[DFT-HSE06] triclinic ordered Ba0.5Sr1.5Cu2O3 in #1: average distance from Sr to its 3 nearest neighbors = 2.428 Å